Computed values

Formula, Symmetry, Method, Remark, Excess enthalpy over a mechanical mixture of P21/m Ta2Se3 and P21/m Ta2Te3 [meV atom⁻¹]
monoclinic Ta2Te2Se, No. 6, SOGGA, doubtful: it includes the strain energy of another functional's geometry, 29.39